Formula  Symmetry  Case  Functional  Remark  Result
W₃Al  P4/nmm, #129  (0 0 1) surface  the study of adsorption in HSE06+D4 (starting from r2SCAN's structures)  -  adsorption energy ΔE_H calculated with HSE06+D4 -0.07 eV
Pt₈AsTe₇  R3m, #160  (0001) surface  the study of adsorption in HSE06+D4 (starting from r2SCAN's structures)  -  adsorption energy ΔE_H calculated with HSE06+D4 -0.08 eV
Cu₄ZnSi₂S₇  Cc, #9  (0 1 0) surface, slab: large  the study of adsorption in HSE06+D4 (starting from r2SCAN's structures)  at this coverage  adsorption energy ΔE_H calculated with HSE06+D4 -0.09 eV
BaCu₄AsS₂  P4/mmm, #123  (1 0 2) surface  the study of adsorption in HSE06+D4 (starting from r2SCAN's structures)  -  adsorption energy ΔE_H calculated with HSE06+D4 0.35 eV; CH₃ adsorption energy (HSE06+D4) 0.87 eV; HSE06-D4 adsorption energy of H relative to that of CH₃ -0.53 eV